Simulation summary

We ran DFT (PBEsol) on SnO2 with a rutile-type crystal structure (stress-free, space group P42/mnm, the ideal rutile cell's axes a ≤ b) (remark: the same calculation in r2SCAN+rVV10 missed its lab check; the gap is narrow, which makes responses unsure) and found that its relative weight of the soft mode in the phonon part of the permittivity (E ∥ a) is 0.67, its relative contribution of the soft mode to the lattice dielectric constant along b is 0.67 and its ratio of the soft-mode dielectric strength to the ionic permittivity along c is 1.